DFT results

When CaBa₄S₅ [No. 166] is calculated with derived from G0W0 with the Bethe-Salpeter equation (from r2SCAN), the calculated mismatch between the optical gap and 3.9 eV is 0.46 eV.
When KNb(BO3)2 [R-3] is calculated with derived from G0W0 with the Bethe-Salpeter equation (from r2SCAN), the calculated mismatch between the optical gap and 3.9 eV is 0.04 eV.
We ran derived from G0W0 with the Bethe-Salpeter equation (from r2SCAN) on perovskite CaCsH₃ and found that its calculated mismatch between the optical gap and 3.9 eV is 1.39 eV.